monoclinic B1 Li1 O3 Sr1 (P2_1/c), geometry: r2SCAN by PBEsol-1/2 -> calculated band gap 7.49 eV [observed: B1 Li1 O3 Sr1 (P21/c): optical gap = 5.81 eV (powder, Gd-doped phosphor study, sol-gel, diffuse reflectance)]